DFT results

DFT-LDA run on hexagonal-diamond Ge in P63/mmc, (10-10) surface, 13.9 Å film, hydrogen-capped finished: surface energy γ relative to the bulk crystal and gas-phase H2 = 0.175 J/m2
GGA-PBE run on R8 elemental silicon (10-11) surface, film thickness: 5.8 Å, termination: H finished: surface energy γ relative to the bulk crystal and gas-phase H2 = 0.104 J/m2
GGA-PBEsol run on wurtzite carborundum (10-10) surface, film thickness: 13.4 Å, termination: H (remark: doubtful: it includes the strain energy of another functional's geometry) finished: surface energy γ relative to the bulk crystal and gas-phase H2 = -0.001 J/m2
rVV10 run on tin silicide SnSi3 in Pmn21, (100) surface, film thickness: 4.0 Å, termination: H (remark: doubtful: it includes the strain energy of another functional's geometry) finished: surface energy γ relative to the bulk crystal and gas-phase H2 = 0.291 J/m2
DFT-LDA run on diamond-cubic elemental tin (110) surface, film thickness: 9.5 Å, termination: H finished: surface energy γ relative to the bulk crystal and gas-phase H2 = 0.451 J/m2
GGA-PBEsol run on 4H diamond (carbon) in P63/mmc, (0001) surface, film thickness: 4.1 Å, termination: H finished: surface energy γ relative to the bulk crystal and gas-phase H2 = -0.988 J/m2
revPBE run on Ge2Si (100) surface in Imma, film thickness: 7.9 Å, termination: H (remark: doubtful: it includes the strain energy of another functional's geometry) finished: surface energy γ relative to the bulk crystal and gas-phase H2 = 0.295 J/m2
r²SCAN run on zinc-blende SiGe (110) surface, film thickness: 21.8 Å, termination: H finished: surface energy γ relative to the bulk crystal and gas-phase H2 = 0.275 J/m2